crystal	system	functional	remark	¹⁷O quadrupole coupling constant (C_Q) [MHz]	quadrupole asymmetry parameter η
melt-quenched amorphous InGaZnO4 (quench rate 3 K/ps)	O atom (bonded to 1 Ga and 3 Zn at 1.85 to 2.12 Å), defect-free, quenched sample 5	r2SCAN	such values missed their lab check; a learned potential made the glass	-3.46	0.32